In3Al4AsP6 (space group R3m) was studied in DFT (r2SCAN), where its formation energy per atom equals -0.54 eV per atom.

LaCdPS (space group R-3m) (keeping the LaZnPS lattice) was studied in hybrid DFT (HSE06), where its calculated band gap equals 1.80 eV.

Sn2MgO3 (space group Pmn21) ((001) plane strained biaxially by -1%) was studied in r2SCANh, where its strong optical absorption onset E_onset at 10 μm⁻¹ equals 2.416 eV, its reflectivity at 589 nm equals 21.14 %, its n(589 nm) equals 2.702, its k at 589 nm equals 0.009, its n(193 nm) equals 1.670 and its k at 193 nm equals 0.897.

Within MACE-MPA-0 (machine-learned potential), PtNi3Ge2Si2 (space group Pm) is found to have a bulk modulus K of 147 GPa.